Calculated properties

Compound  Symmetry  System  experiment  Functional  Remark  Result
Ga5Ru6Ta  Cmmm, #65  -  -  PBEsol  -  mean atomic volume 13.7 Å³/atom
Ga3RhIr2Zr3  P-62m, #189  -  -  PBEsol  -  heat of formation -0.88 eV atom⁻¹
(11-20) NiAs-type TiS surface  -  11.2 Å slab  -  PBEsol  -  surface energy 1.48 J/m²
TiZrPb2O6  R3m, #160  Au on the Pb site (site 2 of 2), 1 out of 8  -  r2SCAN+rVV10  -  energy of substitution 4.37 eV
Ti5HfC2N4  Pmm2, #25  Zr on the Ti site (site 5 of 5), 1 out of 20  -  r2SCAN+rVV10  doubtful: it includes the strain energy of another functional's geometry  energy of substitution 0.16 eV
Sn3Y2La3  P63/mcm, #193  -  -  rMS-RPBEl  -  D(E) averaged from about 0.4 eV below to about 0.4 eV above EF 0.913 states/eV per atom
Ni3Co  P4/mmm, #123  -  Ni3Co (Fm-3m): saturation moment per atom 0.9 μB (extrapolated to 0 K and infinite field, magnetic induction)  vdW-DF2  -  magnetization M 0.87 μB per atom
β-Y2Si2O7  C2/m, #12  Mo on the Y site, 1 out of 6  -  r2SCAN  -  energy of substitution 6.37 eV